| Crystal | System | Theory | Remark | Energy of the crystal that it was cut from relative to the bulk monoclinic (P21/c) phase [meV per cation] |
|---|---|---|---|---|
| freestanding (010)-oriented nonpolar Pbcn ZrO2 thin film with a thickness of 5 cation layers | Miller indices referred to a 5.0 × 5.6 × 5.2 Å cell, clean surface | r2SCAN+rVV10 | not checked against measurements | 142.5 |
| (111) slab in vacuum with 2 cation layers cut from bulk rhombohedral HfO2 (space group R3) | hkl for a 5.1 × 5.1 × 5.1 Å cell, adsorbate-free, P+ and P− faces assigned as cut | r2SCAN+rVV10 | not checked against measurements | 189.1 |